DFT results

Q: What does r²SCAN+rVV10 give for the PtRbCs(11-23) surface (space group P63/mmc) (remark: perhaps lowered by a distortion)?
A: The specific surface energy is 0.37 J/m².